| compound | space group | system | functional | remark | result | experiment |
|---|---|---|---|---|---|---|
| La2Sb | P4/nmm | - | rev-vdW-DF2 | - | theoretical band gap 0.0 eV | La2Sb (I4/mmm): band gap 0 eV (a metal, no gap) |
| SnHgS2(100) slab | P-1, no. 2 | 7.5 Å thick | hybrid DFT (HSE06) | - | average DOS within approximately ±0.2 eV of the Fermi level 0.215 states/eV per atom | - |
| Hf5ZrRu6 | Cmmm | neutral Zr-on-Hf antisite (site 3 of 3), 36-atom cell, from the pure elements | MACE-MPA-0 (machine-learned potential) | - | formation energy E_f 0.3 eV | - |
| Zr2AuGe2 | P4/mbm | (100) surface, 6.8 Å film | rev-vdW-DF2 | - | theoretical band gap 0.0 eV | - |
| Li3Tl2Br5(010) slab | C2/m, no. 12 | 4.2 Å thick | hybrid DFT (HSE06) | - | surface formation energy 0.1 J m⁻² | - |
| LaAuIn(001) slab | Pnma, no. 62 | 12.3 Å thick | AM05 | doubtful: it includes the strain energy of another functional's geometry | surface formation energy 1.2 J m⁻² | - |
| Hf2InB2(110) slab | Cmmm, no. 65 | 9.1 Å thick | hybrid DFT (HSE06) | - | vacuum work function 3.7 eV | - |
| Rh4LiSn7 | Imma, no. 74 | distant pair | hybrid DFT (HSE06) | doubtful: it includes the strain energy of another functional's geometry | E(pair) − E(isolated defects) 0.072 eV | - |
| RhSn2 | - | slab model of the (101) surface, ≈11 Å thick, Sn → Ga substitution at the outermost Sn sites | HSEsol | - | average DOS within approximately ±0.2 eV of the Fermi level 0.421 states/eV per atom | - |
| La2Au3Zn4Ga | P-4m2, no. 115 | Al_Zn defect (site 1 of 3), 1/16 substitution | hybrid DFT (HSE06) | - | substitutional energy -0.5 eV | - |
| FeCoSi | - | slab model of the (010) surface, approximately 7 Å thick | BEEF-vdW | - | average DOS within approximately ±0.2 eV of the Fermi level 0.789 states/eV per atom; degree of spin polarisation around EF -32.83 %; highest spin moment of any atom 2.451 μB | - |
| Ba2AgCu(11-20) slab | R3m, no. 160 | 9.2 Å thick | hybrid DFT (HSE06) | doubtful: it includes the strain energy of another functional's geometry | surface formation energy 0.5 J m⁻² | - |